Relaxed structures from a DFT study of the reaction NH3 → NH2* + H* (dissociative adsorption) on bare wurtzite ZnO(10-10)

They can include metastable forms, forms that only their symmetry keeps from distorting, and reference structures, such as a clean host or a free molecule. Many lattices were held, and may come from another functional. Learned potentials proposed many of the starting structures, and made any amorphous part.

A slab (3 H, 1 N, 64 O and 64 Zn atoms), relaxed in r2SCAN+rVV10 with the first 64 atoms held:
132
Lattice="12.9027 0 0 0 10.3924 0 0 0 25" pbc="T T F"
O 1.611 1.972 6
O 4.837 1.972 6
O 8.062 1.972 6
O 11.288 1.972 6
O 1.611 7.168 6
O 4.837 7.168 6
O 8.062 7.168 6
O 11.288 7.168 6
Zn 1.607 0.163 6.344
Zn 4.833 0.163 6.344
Zn 8.059 0.163 6.344
Zn 11.284 0.163 6.344
Zn 1.607 5.359 6.344
Zn 4.833 5.359 6.344
Zn 8.059 5.359 6.344
Zn 11.284 5.359 6.344
Zn 3.224 2.578 6.815
Zn 6.45 2.578 6.815
Zn 9.675 2.578 6.815
Zn 12.901 2.578 6.815
Zn 3.224 7.774 6.815
Zn 6.45 7.774 6.815
Zn 9.675 7.774 6.815
Zn 12.901 7.774 6.815
O 3.22 4.541 6.964
O 6.446 4.541 6.964
O 9.671 4.541 6.964
O 12.897 4.541 6.964
O 3.22 9.737 6.964
O 6.446 9.737 6.964
O 9.671 9.737 6.964
O 12.897 9.737 6.964
O 0.003 1.941 8.765
O 3.228 1.941 8.765
O 6.454 1.941 8.765
O 9.68 1.941 8.765
O 0.003 7.137 8.765
O 3.228 7.137 8.765
O 6.454 7.137 8.765
O 9.68 7.137 8.765
Zn -0.001 5.179 8.878
Zn 3.225 5.179 8.878
Zn 6.45 5.179 8.878
Zn 9.676 5.179 8.878
Zn -0.001 10.376 8.878
Zn 3.225 10.376 8.878
Zn 6.45 10.376 8.878
Zn 9.676 10.376 8.878
Zn 1.616 2.556 9.675
Zn 4.841 2.556 9.675
Zn 8.067 2.556 9.675
Zn 11.293 2.556 9.675
Zn 1.616 7.752 9.675
Zn 4.841 7.752 9.675
Zn 8.067 7.752 9.675
Zn 11.293 7.752 9.675
O 1.612 4.53 9.758
O 4.838 4.53 9.758
O 8.064 4.53 9.758
O 11.289 4.53 9.758
O 1.612 9.726 9.758
O 4.838 9.726 9.758
O 8.064 9.726 9.758
O 11.289 9.726 9.758
O 1.63 1.928 11.558
O 4.851 1.934 11.563
O 8.07 1.928 11.558
O 11.302 1.929 11.557
Zn 1.622 5.165 11.642
Zn 8.078 5.163 11.643
Zn 11.302 5.154 11.638
O 1.602 7.138 11.569
O 4.848 7.127 11.561
O 8.091 7.136 11.567
O 11.298 7.123 11.555
Zn 1.627 10.341 11.645
Zn 4.85 10.348 11.648
Zn 8.071 10.342 11.645
Zn 11.301 10.343 11.644
Zn 4.851 5.149 11.651
Zn 0.016 2.563 12.438
Zn 3.237 2.582 12.444
Zn 6.465 2.582 12.445
Zn 9.686 2.561 12.439
Zn 3.228 7.772 12.438
Zn 6.469 7.774 12.437
Zn 9.714 7.78 12.486
Zn 12.879 7.78 12.488
O 0.009 4.526 12.556
O 3.23 4.543 12.57
O 6.469 4.543 12.571
O 9.69 4.525 12.555
O 0.013 9.742 12.557
O 3.239 9.734 12.568
O 6.459 9.735 12.57
O 9.684 9.743 12.557
O 0.012 1.924 14.354
O 3.237 1.949 14.363
O 6.47 1.95 14.364
O 9.691 1.924 14.356
O 3.237 7.139 14.357
O 6.463 7.139 14.356
O 9.708 7.144 14.372
O 12.894 7.144 14.375
Zn 0.007 5.184 14.475
Zn 3.225 5.175 14.525
Zn 6.477 5.176 14.526
Zn 9.7 5.185 14.472
Zn 9.711 10.333 14.512
Zn 12.887 10.333 14.512
Zn 3.231 10.372 14.519
Zn 6.469 10.373 14.522
Zn 1.611 7.964 14.946
Zn 8.089 7.961 14.947
Zn 1.615 2.763 14.971
Zn 4.853 2.771 14.972
Zn 8.091 2.767 14.973
Zn 11.304 2.751 14.959
Zn 4.851 7.965 14.967
O 4.851 4.58 15.34
Zn 11.302 7.847 15.344
O 11.299 9.729 15.346
O 1.619 9.768 15.344
O 4.849 9.772 15.339
O 8.079 9.764 15.346
O 1.603 4.572 15.354
O 8.101 4.576 15.355
O 11.303 4.559 15.355
H 10.481 6.17 17.117
N 11.276 6.806 17.119
H 12.087 6.193 17.165
H 11.243 7.379 17.955

A slab (3 H, 1 N, 64 O and 64 Zn atoms), relaxed in r2SCAN+rVV10 with the first 64 atoms held:
132
Lattice="12.9027 0 0 0 10.3924 0 0 0 25" pbc="T T F"
O 1.611 1.972 6
O 4.837 1.972 6
O 8.062 1.972 6
O 11.288 1.972 6
O 1.611 7.168 6
O 4.837 7.168 6
O 8.062 7.168 6
O 11.288 7.168 6
Zn 1.607 0.163 6.344
Zn 4.833 0.163 6.344
Zn 8.059 0.163 6.344
Zn 11.284 0.163 6.344
Zn 1.607 5.359 6.344
Zn 4.833 5.359 6.344
Zn 8.059 5.359 6.344
Zn 11.284 5.359 6.344
Zn 3.224 2.578 6.815
Zn 6.45 2.578 6.815
Zn 9.675 2.578 6.815
Zn 12.901 2.578 6.815
Zn 3.224 7.774 6.815
Zn 6.45 7.774 6.815
Zn 9.675 7.774 6.815
Zn 12.901 7.774 6.815
O 3.22 4.541 6.964
O 6.446 4.541 6.964
O 9.671 4.541 6.964
O 12.897 4.541 6.964
O 3.22 9.737 6.964
O 6.446 9.737 6.964
O 9.671 9.737 6.964
O 12.897 9.737 6.964
O 0.003 1.941 8.765
O 3.228 1.941 8.765
O 6.454 1.941 8.765
O 9.68 1.941 8.765
O 0.003 7.137 8.765
O 3.228 7.137 8.765
O 6.454 7.137 8.765
O 9.68 7.137 8.765
Zn -0.001 5.179 8.878
Zn 3.225 5.179 8.878
Zn 6.45 5.179 8.878
Zn 9.676 5.179 8.878
Zn -0.001 10.376 8.878
Zn 3.225 10.376 8.878
Zn 6.45 10.376 8.878
Zn 9.676 10.376 8.878
Zn 1.616 2.556 9.675
Zn 4.841 2.556 9.675
Zn 8.067 2.556 9.675
Zn 11.293 2.556 9.675
Zn 1.616 7.752 9.675
Zn 4.841 7.752 9.675
Zn 8.067 7.752 9.675
Zn 11.293 7.752 9.675
O 1.612 4.53 9.758
O 4.838 4.53 9.758
O 8.064 4.53 9.758
O 11.289 4.53 9.758
O 1.612 9.726 9.758
O 4.838 9.726 9.758
O 8.064 9.726 9.758
O 11.289 9.726 9.758
O 1.628 1.925 11.559
O 4.851 1.93 11.563
O 8.073 1.925 11.559
O 11.302 1.934 11.561
Zn 1.626 5.17 11.64
Zn 4.85 5.153 11.644
Zn 8.074 5.169 11.64
Zn 11.3 5.156 11.641
O 1.601 7.145 11.575
O 4.848 7.131 11.567
O 8.094 7.144 11.573
O 11.298 7.127 11.552
Zn 1.631 10.339 11.642
Zn 4.849 10.344 11.649
Zn 8.067 10.34 11.641
Zn 11.3 10.353 11.634
Zn 0.018 2.58 12.436
Zn 3.237 2.578 12.445
Zn 6.465 2.578 12.445
Zn 9.685 2.58 12.438
Zn 6.47 7.773 12.449
O 0.014 4.537 12.548
O 9.683 4.537 12.549
Zn 3.226 7.772 12.451
Zn 9.721 7.771 12.496
Zn 12.874 7.772 12.496
O 3.234 4.539 12.56
O 6.464 4.539 12.56
O 0.006 9.741 12.555
O 3.237 9.734 12.572
O 6.461 9.734 12.572
O 9.69 9.74 12.555
O 0.02 1.935 14.351
O 3.238 1.931 14.361
O 6.47 1.931 14.362
O 9.687 1.934 14.352
O 3.232 7.139 14.368
O 6.47 7.139 14.367
O 9.731 7.149 14.38
O 12.872 7.148 14.38
Zn 0.026 5.177 14.485
Zn 3.242 5.173 14.51
Zn 6.461 5.173 14.511
Zn 9.676 5.178 14.486
Zn 0.072 10.356 14.46
Zn 3.239 10.356 14.529
Zn 6.462 10.357 14.529
Zn 9.631 10.355 14.461
Zn 1.629 2.766 14.975
Zn 4.854 2.753 14.974
Zn 8.08 2.766 14.976
Zn 11.305 2.761 14.959
Zn 1.596 7.927 14.992
Zn 8.104 7.929 14.992
Zn 4.852 7.951 14.983
O 1.626 4.574 15.336
O 4.851 4.562 15.335
O 8.076 4.574 15.337
O 11.302 4.576 15.303
O 11.303 9.839 15.275
O 1.628 9.743 15.357
O 8.074 9.744 15.357
O 4.851 9.759 15.355
Zn 11.303 7.548 15.491
H 11.299 9.594 16.247
N 11.29 8.129 17.291
H 10.475 7.865 17.835
H 12.092 7.861 17.851

A slab (3 H, 1 N, 64 O and 64 Zn atoms), relaxed in r2SCAN+rVV10 with the first 64 atoms held:
132
Lattice="12.9027 0 0 0 10.3924 0 0 0 25" pbc="T T F"
O 1.611 1.972 6
O 4.837 1.972 6
O 8.062 1.972 6
O 11.288 1.972 6
O 1.611 7.168 6
O 4.837 7.168 6
O 8.062 7.168 6
O 11.288 7.168 6
Zn 1.607 0.163 6.344
Zn 4.833 0.163 6.344
Zn 8.059 0.163 6.344
Zn 11.284 0.163 6.344
Zn 1.607 5.359 6.344
Zn 4.833 5.359 6.344
Zn 8.059 5.359 6.344
Zn 11.284 5.359 6.344
Zn 3.224 2.578 6.815
Zn 6.45 2.578 6.815
Zn 9.675 2.578 6.815
Zn 12.901 2.578 6.815
Zn 3.224 7.774 6.815
Zn 6.45 7.774 6.815
Zn 9.675 7.774 6.815
Zn 12.901 7.774 6.815
O 3.22 4.541 6.964
O 6.446 4.541 6.964
O 9.671 4.541 6.964
O 12.897 4.541 6.964
O 3.22 9.737 6.964
O 6.446 9.737 6.964
O 9.671 9.737 6.964
O 12.897 9.737 6.964
O 0.003 1.941 8.765
O 3.228 1.941 8.765
O 6.454 1.941 8.765
O 9.68 1.941 8.765
O 0.003 7.137 8.765
O 3.228 7.137 8.765
O 6.454 7.137 8.765
O 9.68 7.137 8.765
Zn -0.001 5.179 8.878
Zn 3.225 5.179 8.878
Zn 6.45 5.179 8.878
Zn 9.676 5.179 8.878
Zn -0.001 10.376 8.878
Zn 3.225 10.376 8.878
Zn 6.45 10.376 8.878
Zn 9.676 10.376 8.878
Zn 1.616 2.556 9.675
Zn 4.841 2.556 9.675
Zn 8.067 2.556 9.675
Zn 11.293 2.556 9.675
Zn 1.616 7.752 9.675
Zn 4.841 7.752 9.675
Zn 8.067 7.752 9.675
Zn 11.293 7.752 9.675
O 1.612 4.53 9.758
O 4.838 4.53 9.758
O 8.064 4.53 9.758
O 11.289 4.53 9.758
O 1.612 9.726 9.758
O 4.838 9.726 9.758
O 8.064 9.726 9.758
O 11.289 9.726 9.758
O 1.618 1.929 11.555
O 4.823 1.94 11.57
O 8.071 1.931 11.562
O 11.317 1.94 11.569
Zn 1.619 5.147 11.643
Zn 4.849 5.146 11.644
Zn 11.293 5.146 11.644
Zn 8.071 5.151 11.646
O 1.618 7.126 11.558
O 4.848 7.126 11.56
O 8.07 7.13 11.563
O 11.291 7.125 11.559
Zn 8.067 10.347 11.649
Zn 1.619 10.353 11.637
Zn 4.836 10.359 11.642
Zn 11.301 10.359 11.642
Zn 6.449 2.575 12.438
Zn 9.693 2.576 12.438
Zn 0.003 7.761 12.441
Zn 3.232 7.759 12.443
Zn 6.456 7.779 12.444
Zn 9.684 7.778 12.444
Zn 0.036 2.583 12.492
Zn 3.199 2.584 12.492
O 0.003 4.546 12.554
O 3.235 4.547 12.554
O 6.46 4.537 12.566
O 9.68 4.538 12.566
O 0.01 9.724 12.561
O 3.225 9.723 12.562
O 6.448 9.74 12.567
O 9.688 9.739 12.565
O 6.459 1.943 14.358
O 9.688 1.943 14.358
O 0.038 1.955 14.382
O 3.206 1.954 14.38
O 0.007 7.124 14.357
O 3.232 7.125 14.359
O 6.455 7.144 14.362
O 9.687 7.143 14.362
Zn 0.027 5.138 14.505
Zn 3.212 5.139 14.505
Zn 6.454 5.175 14.516
Zn 9.688 5.175 14.516
Zn 0.005 10.39 14.473
Zn 3.231 10.389 14.473
Zn 6.447 10.372 14.521
Zn 9.693 10.371 14.518
Zn 4.832 2.764 14.949
Zn 8.074 2.77 14.965
Zn 11.315 2.764 14.951
Zn 1.619 7.934 14.971
Zn 4.837 7.961 14.972
Zn 8.072 7.965 14.972
Zn 11.306 7.959 14.973
O 1.62 4.553 15.344
O 4.842 4.57 15.34
O 8.071 4.577 15.341
O 11.299 4.57 15.34
O 4.824 9.77 15.348
O 8.07 9.774 15.339
O 11.315 9.769 15.346
Zn 1.624 2.676 15.381
O 1.618 9.749 15.356
H 1.62 0.552 16.683
N 1.629 1.52 17.069
H 0.818 1.641 17.668
H 2.453 1.629 17.65

A slab (3 H, 1 N, 64 O and 64 Zn atoms), relaxed in r2SCAN+rVV10 with the first 64 atoms held:
132
Lattice="12.9027 0 0 0 10.3924 0 0 0 25" pbc="T T F"
O 1.611 1.972 6
O 4.837 1.972 6
O 8.062 1.972 6
O 11.288 1.972 6
O 1.611 7.168 6
O 4.837 7.168 6
O 8.062 7.168 6
O 11.288 7.168 6
Zn 1.607 0.163 6.344
Zn 4.833 0.163 6.344
Zn 8.059 0.163 6.344
Zn 11.284 0.163 6.344
Zn 1.607 5.359 6.344
Zn 4.833 5.359 6.344
Zn 8.059 5.359 6.344
Zn 11.284 5.359 6.344
Zn 3.224 2.578 6.815
Zn 6.45 2.578 6.815
Zn 9.675 2.578 6.815
Zn 12.901 2.578 6.815
Zn 3.224 7.774 6.815
Zn 6.45 7.774 6.815
Zn 9.675 7.774 6.815
Zn 12.901 7.774 6.815
O 3.22 4.541 6.964
O 6.446 4.541 6.964
O 9.671 4.541 6.964
O 12.897 4.541 6.964
O 3.22 9.737 6.964
O 6.446 9.737 6.964
O 9.671 9.737 6.964
O 12.897 9.737 6.964
O 0.003 1.941 8.765
O 3.228 1.941 8.765
O 6.454 1.941 8.765
O 9.68 1.941 8.765
O 0.003 7.137 8.765
O 3.228 7.137 8.765
O 6.454 7.137 8.765
O 9.68 7.137 8.765
Zn -0.001 5.179 8.878
Zn 3.225 5.179 8.878
Zn 6.45 5.179 8.878
Zn 9.676 5.179 8.878
Zn -0.001 10.376 8.878
Zn 3.225 10.376 8.878
Zn 6.45 10.376 8.878
Zn 9.676 10.376 8.878
Zn 1.616 2.556 9.675
Zn 4.841 2.556 9.675
Zn 8.067 2.556 9.675
Zn 11.293 2.556 9.675
Zn 1.616 7.752 9.675
Zn 4.841 7.752 9.675
Zn 8.067 7.752 9.675
Zn 11.293 7.752 9.675
O 1.612 4.53 9.758
O 4.838 4.53 9.758
O 8.064 4.53 9.758
O 11.289 4.53 9.758
O 1.612 9.726 9.758
O 4.838 9.726 9.758
O 8.064 9.726 9.758
O 11.289 9.726 9.758
O 1.619 1.928 11.555
O 4.823 1.941 11.571
O 8.07 1.931 11.563
O 11.318 1.941 11.57
Zn 1.622 5.148 11.643
Zn 4.851 5.146 11.645
Zn 11.295 5.146 11.644
Zn 8.073 5.151 11.646
O 1.622 7.127 11.559
O 4.851 7.126 11.56
O 8.072 7.13 11.563
O 11.294 7.125 11.559
Zn 8.07 10.347 11.648
Zn 1.622 10.353 11.638
Zn 4.84 10.36 11.642
Zn 11.303 10.36 11.642
Zn 6.449 2.575 12.439
Zn 9.693 2.576 12.437
Zn 0.006 7.76 12.441
Zn 3.237 7.762 12.442
Zn 6.459 7.779 12.443
Zn 9.687 7.779 12.442
Zn 0.038 2.585 12.491
Zn 3.198 2.584 12.493
O 0.006 4.548 12.554
O 3.236 4.547 12.555
O 6.462 4.537 12.566
O 9.682 4.537 12.566
O 0.012 9.724 12.559
O 3.229 9.725 12.563
O 6.452 9.74 12.568
O 9.69 9.739 12.565
O 6.457 1.943 14.36
O 9.685 1.942 14.357
O 0.037 1.955 14.379
O 3.202 1.955 14.384
O 0.009 7.125 14.357
O 3.237 7.125 14.358
O 6.459 7.143 14.362
O 9.691 7.143 14.361
Zn 0.028 5.139 14.506
Zn 3.214 5.14 14.507
Zn 6.456 5.174 14.516
Zn 9.69 5.175 14.516
Zn 0.012 10.39 14.472
Zn 3.237 10.39 14.476
Zn 6.453 10.371 14.522
Zn 9.695 10.371 14.518
Zn 11.314 2.762 14.947
Zn 4.828 2.763 14.952
Zn 8.072 2.769 14.967
Zn 1.623 7.936 14.967
Zn 4.841 7.961 14.972
Zn 8.075 7.963 14.971
Zn 11.308 7.962 14.971
O 1.621 4.554 15.342
O 4.845 4.569 15.34
O 8.073 4.576 15.341
O 11.3 4.568 15.34
O 4.83 9.77 15.348
O 8.074 9.772 15.341
O 11.319 9.772 15.344
Zn 1.619 2.677 15.383
O 1.623 9.75 15.356
H 1.61 0.557 16.696
N 1.589 1.527 17.074
H 0.747 1.637 17.631
H 2.38 1.653 17.697

A slab (3 H, 1 N, 64 O and 64 Zn atoms), relaxed in r2SCAN+rVV10 with the first 64 atoms held:
132
Lattice="12.9027 0 0 0 10.3924 0 0 0 25" pbc="T T F"
O 1.611 1.972 6
O 4.837 1.972 6
O 8.062 1.972 6
O 11.288 1.972 6
O 1.611 7.168 6
O 4.837 7.168 6
O 8.062 7.168 6
O 11.288 7.168 6
Zn 1.607 0.163 6.344
Zn 4.833 0.163 6.344
Zn 8.059 0.163 6.344
Zn 11.284 0.163 6.344
Zn 1.607 5.359 6.344
Zn 4.833 5.359 6.344
Zn 8.059 5.359 6.344
Zn 11.284 5.359 6.344
Zn 3.224 2.578 6.815
Zn 6.45 2.578 6.815
Zn 9.676 2.578 6.815
Zn 12.901 2.578 6.815
Zn 3.224 7.774 6.815
Zn 6.45 7.774 6.815
Zn 9.676 7.774 6.815
Zn 12.901 7.774 6.815
O 3.22 4.541 6.964
O 6.446 4.541 6.964
O 9.672 4.541 6.964
O 12.897 4.541 6.964
O 3.22 9.737 6.964
O 6.446 9.737 6.964
O 9.672 9.737 6.964
O 12.897 9.737 6.964
O 0.003 1.941 8.765
O 3.228 1.941 8.765
O 6.454 1.941 8.765
O 9.68 1.941 8.765
O 0.003 7.137 8.765
O 3.228 7.137 8.765
O 6.454 7.137 8.765
O 9.68 7.137 8.765
Zn -0.001 5.179 8.878
Zn 3.225 5.179 8.878
Zn 6.45 5.179 8.878
Zn 9.676 5.179 8.878
Zn -0.001 10.376 8.878
Zn 3.225 10.376 8.878
Zn 6.45 10.376 8.878
Zn 9.676 10.376 8.878
Zn 1.616 2.556 9.675
Zn 4.841 2.556 9.675
Zn 8.067 2.556 9.675
Zn 11.293 2.556 9.675
Zn 1.616 7.752 9.675
Zn 4.841 7.752 9.675
Zn 8.067 7.752 9.675
Zn 11.293 7.752 9.675
O 1.612 4.53 9.758
O 4.838 4.53 9.758
O 8.064 4.53 9.758
O 11.289 4.53 9.758
O 1.612 9.726 9.758
O 4.838 9.726 9.758
O 8.064 9.726 9.758
O 11.289 9.726 9.758
O 1.618 1.929 11.555
O 4.825 1.941 11.57
O 8.072 1.931 11.562
O 11.317 1.94 11.569
Zn 1.621 5.147 11.643
Zn 4.851 5.146 11.645
Zn 11.294 5.146 11.644
Zn 8.073 5.151 11.646
O 1.619 7.126 11.559
O 4.851 7.126 11.559
O 8.072 7.13 11.563
O 11.292 7.125 11.559
Zn 8.069 10.346 11.649
Zn 1.62 10.353 11.637
Zn 4.84 10.36 11.642
Zn 11.301 10.359 11.642
Zn 6.451 2.575 12.439
Zn 9.693 2.575 12.438
Zn 0.004 7.761 12.441
Zn 3.235 7.759 12.441
Zn 6.458 7.779 12.444
Zn 9.686 7.779 12.443
Zn 0.037 2.583 12.492
Zn 3.199 2.585 12.49
O 0.005 4.546 12.554
O 3.236 4.547 12.554
O 6.462 4.537 12.566
O 9.682 4.537 12.566
O 0.011 9.724 12.559
O 3.227 9.723 12.559
O 6.45 9.74 12.568
O 9.689 9.74 12.567
O 6.462 1.942 14.359
O 9.688 1.941 14.358
O 0.039 1.954 14.381
O 3.206 1.953 14.378
O 0.007 7.123 14.357
O 3.235 7.123 14.358
O 6.456 7.142 14.363
O 9.689 7.142 14.362
Zn 0.028 5.137 14.504
Zn 3.214 5.138 14.506
Zn 6.455 5.173 14.517
Zn 9.689 5.174 14.516
Zn 0.006 10.389 14.472
Zn 3.232 10.388 14.471
Zn 6.45 10.371 14.523
Zn 9.693 10.37 14.521
Zn 4.832 2.759 14.949
Zn 8.076 2.768 14.968
Zn 11.316 2.761 14.951
Zn 1.621 7.932 14.967
Zn 4.838 7.961 14.972
Zn 8.073 7.961 14.972
Zn 11.307 7.958 14.974
O 1.621 4.553 15.343
O 4.844 4.565 15.339
O 8.072 4.575 15.342
O 11.3 4.567 15.34
O 4.825 9.77 15.347
O 8.071 9.77 15.341
O 11.316 9.768 15.347
Zn 1.626 2.675 15.379
O 1.619 9.747 15.352
H 1.62 0.55 16.681
N 1.625 1.518 17.066
H 0.81 1.636 17.659
H 2.445 1.629 17.654

A slab (3 H, 1 N, 64 O and 64 Zn atoms), relaxed in r2SCAN+rVV10 with the first 64 atoms held:
132
Lattice="12.9027 0 0 0 10.3924 0 0 0 25" pbc="T T F"
O 1.611 1.972 6
O 4.837 1.972 6
O 8.062 1.972 6
O 11.288 1.972 6
O 1.611 7.168 6
O 4.837 7.168 6
O 8.062 7.168 6
O 11.288 7.168 6
Zn 1.607 0.163 6.344
Zn 4.833 0.163 6.344
Zn 8.059 0.163 6.344
Zn 11.284 0.163 6.344
Zn 1.607 5.359 6.344
Zn 4.833 5.359 6.344
Zn 8.059 5.359 6.344
Zn 11.284 5.359 6.344
Zn 3.224 2.578 6.815
Zn 6.45 2.578 6.815
Zn 9.675 2.578 6.815
Zn 12.901 2.578 6.815
Zn 3.224 7.774 6.815
Zn 6.45 7.774 6.815
Zn 9.675 7.774 6.815
Zn 12.901 7.774 6.815
O 3.22 4.541 6.964
O 6.446 4.541 6.964
O 9.671 4.541 6.964
O 12.897 4.541 6.964
O 3.22 9.737 6.964
O 6.446 9.737 6.964
O 9.671 9.737 6.964
O 12.897 9.737 6.964
O 0.003 1.941 8.765
O 3.228 1.941 8.765
O 6.454 1.941 8.765
O 9.68 1.941 8.765
O 0.003 7.137 8.765
O 3.228 7.137 8.765
O 6.454 7.137 8.765
O 9.68 7.137 8.765
Zn -0.001 5.179 8.878
Zn 3.225 5.179 8.878
Zn 6.45 5.179 8.878
Zn 9.676 5.179 8.878
Zn -0.001 10.376 8.878
Zn 3.225 10.376 8.878
Zn 6.45 10.376 8.878
Zn 9.676 10.376 8.878
Zn 1.616 2.556 9.675
Zn 4.841 2.556 9.675
Zn 8.067 2.556 9.675
Zn 11.293 2.556 9.675
Zn 1.616 7.752 9.675
Zn 4.841 7.752 9.675
Zn 8.067 7.752 9.675
Zn 11.293 7.752 9.675
O 1.612 4.53 9.758
O 4.838 4.53 9.758
O 8.064 4.53 9.758
O 11.289 4.53 9.758
O 1.612 9.726 9.758
O 4.838 9.726 9.758
O 8.064 9.726 9.758
O 11.289 9.726 9.758
O 1.595 1.941 11.57
O 4.842 1.93 11.562
O 8.091 1.94 11.57
O 11.293 1.928 11.554
Zn 1.621 5.145 11.644
Zn 8.067 5.145 11.644
Zn 11.295 5.148 11.643
Zn 4.843 5.152 11.645
O 1.62 7.124 11.559
O 4.842 7.131 11.564
O 8.064 7.125 11.559
O 11.294 7.127 11.559
Zn 4.839 10.346 11.649
Zn 1.613 10.36 11.643
Zn 8.072 10.359 11.642
Zn 11.294 10.352 11.637
Zn 3.22 2.574 12.439
Zn 6.465 2.574 12.437
Zn 0.006 7.761 12.441
Zn 3.227 7.779 12.444
Zn 6.457 7.779 12.442
Zn 9.679 7.76 12.442
Zn 9.714 2.583 12.493
Zn 12.874 2.584 12.491
O 0.007 4.546 12.555
O 3.233 4.536 12.564
O 6.453 4.535 12.562
O 9.68 4.545 12.554
O -0.001 9.724 12.56
O 3.222 9.739 12.57
O 6.459 9.74 12.566
O 9.685 9.723 12.559
O 3.233 1.94 14.359
O 6.456 1.94 14.357
O 9.714 1.953 14.382
O 12.878 1.953 14.38
O 0.005 7.122 14.357
O 3.224 7.142 14.361
O 6.46 7.142 14.36
O 9.681 7.122 14.357
Zn 9.702 5.136 14.506
Zn 12.886 5.136 14.506
Zn 3.222 5.173 14.511
Zn 6.463 5.173 14.51
Zn 0.003 10.388 14.472
Zn 3.222 10.368 14.526
Zn 6.462 10.369 14.52
Zn 9.682 10.388 14.471
Zn 1.603 2.757 14.949
Zn 8.086 2.758 14.947
Zn 4.846 2.776 14.963
Zn 11.295 7.932 14.968
Zn 1.607 7.959 14.974
Zn 4.842 7.956 14.972
Zn 8.078 7.959 14.971
O 1.614 4.564 15.338
O 4.843 4.582 15.336
O 8.071 4.564 15.337
O 11.294 4.553 15.346
O 1.596 9.769 15.348
O 4.843 9.765 15.342
O 8.088 9.769 15.344
Zn 11.299 2.676 15.383
O 11.294 9.746 15.355
H 11.295 0.55 16.684
N 11.301 1.518 17.069
H 10.488 1.637 17.664
H 12.122 1.629 17.655

A slab (3 H, 1 N, 64 O and 64 Zn atoms), relaxed in r2SCAN+rVV10 with the first 64 atoms held:
132
Lattice="12.9027 0 0 0 10.3924 0 0 0 25" pbc="T T F"
O 1.611 1.972 6
O 4.837 1.972 6
O 8.062 1.972 6
O 11.288 1.972 6
O 1.611 7.168 6
O 4.837 7.168 6
O 8.062 7.168 6
O 11.288 7.168 6
Zn 1.607 0.163 6.344
Zn 4.833 0.163 6.344
Zn 8.059 0.163 6.344
Zn 11.284 0.163 6.344
Zn 1.607 5.359 6.344
Zn 4.833 5.359 6.344
Zn 8.059 5.359 6.344
Zn 11.284 5.359 6.344
Zn 3.224 2.578 6.815
Zn 6.45 2.578 6.815
Zn 9.676 2.578 6.815
Zn 12.901 2.578 6.815
Zn 3.224 7.774 6.815
Zn 6.45 7.774 6.815
Zn 9.676 7.774 6.815
Zn 12.901 7.774 6.815
O 3.22 4.541 6.964
O 6.446 4.541 6.964
O 9.672 4.541 6.964
O 12.897 4.541 6.964
O 3.22 9.737 6.964
O 6.446 9.737 6.964
O 9.672 9.737 6.964
O 12.897 9.737 6.964
O 0.003 1.941 8.765
O 3.228 1.941 8.765
O 6.454 1.941 8.765
O 9.68 1.941 8.765
O 0.003 7.137 8.765
O 3.228 7.137 8.765
O 6.454 7.137 8.765
O 9.68 7.137 8.765
Zn -0.001 5.179 8.878
Zn 3.225 5.179 8.878
Zn 6.45 5.179 8.878
Zn 9.676 5.179 8.878
Zn -0.001 10.376 8.878
Zn 3.225 10.376 8.878
Zn 6.45 10.376 8.878
Zn 9.676 10.376 8.878
Zn 1.616 2.556 9.675
Zn 4.841 2.556 9.675
Zn 8.067 2.556 9.675
Zn 11.293 2.556 9.675
Zn 1.616 7.752 9.675
Zn 4.841 7.752 9.675
Zn 8.067 7.752 9.675
Zn 11.293 7.752 9.675
O 1.612 4.53 9.758
O 4.838 4.53 9.758
O 8.064 4.53 9.758
O 11.289 4.53 9.758
O 1.612 9.726 9.758
O 4.838 9.726 9.758
O 8.064 9.726 9.758
O 11.289 9.726 9.758
O 1.644 7.119 11.531
O 11.266 7.126 11.533
O 1.639 1.923 11.559
O 4.845 1.92 11.563
O 8.074 1.928 11.569
O 11.272 1.943 11.562
Zn 1.628 5.155 11.642
Zn 4.826 5.174 11.649
Zn 8.064 5.18 11.642
Zn 11.302 5.162 11.64
O 4.807 7.151 11.602
O 8.088 7.159 11.603
Zn 1.655 10.341 11.631
Zn 8.055 10.337 11.641
Zn 11.264 10.368 11.611
Zn 4.832 10.327 11.66
Zn 0.014 2.541 12.423
Zn 6.452 2.58 12.445
Zn 9.671 2.613 12.445
Zn 0.009 7.792 12.373
Zn 3.242 2.579 12.463
O 0.008 4.489 12.513
Zn 9.728 7.746 12.543
Zn 6.441 7.774 12.47
O 12.889 9.764 12.487
O 3.228 4.541 12.587
O 6.452 4.545 12.554
O 9.679 4.569 12.577
Zn 3.167 7.745 12.575
O 3.228 9.715 12.583
O 6.46 9.739 12.582
O 9.686 9.725 12.563
O 0.01 7.138 14.15
O 12.882 1.886 14.349
O 3.226 1.892 14.364
O 6.469 1.937 14.368
O 9.713 1.94 14.376
Zn 0.05 5.219 14.404
O 6.455 7.153 14.403
Zn 0.114 10.303 14.364
Zn 9.624 10.369 14.422
Zn 3.196 5.194 14.548
Zn 6.445 5.176 14.506
Zn 9.69 5.226 14.52
O 3.111 7.164 14.507
O 9.786 7.212 14.497
Zn 3.202 10.291 14.55
Zn 6.455 10.354 14.538
Zn 11.325 2.836 14.921
Zn 1.608 2.716 14.96
Zn 4.828 2.745 14.962
Zn 8.081 2.774 14.964
Zn 4.787 7.916 15.018
Zn 8.088 7.941 15.017
O 1.58 4.521 15.333
O 4.832 4.558 15.321
O 8.079 4.585 15.319
O 11.334 4.631 15.312
O 11.306 9.702 15.316
Zn 11.477 7.604 15.423
Zn 1.42 7.804 15.441
O 1.587 9.72 15.359
O 4.851 9.74 15.351
O 8.094 9.768 15.368
H 11.355 10.026 16.224
N 12.877 7.371 16.823
H 12.898 6.41 17.157
H 12.876 7.96 17.65
